Computed values

crystal & space group & system & functional & result \\
\hline
Ba$_2$CaUO$_6$(11$\bar{1}$) & P2$_1$/c & - & r2SCAN meta-GGA & surface energy σ 0.92 J/m2 \\
SbSiTe3 & R-3 & temperature: 600, bands: hse06, carriers: electrons, doping: 19 & phonons at Γ and the response to a field (r2SCAN+rVV10) & static permittivity entered in the AMSET transport calculation 33.4; ħω_po 17 meV \\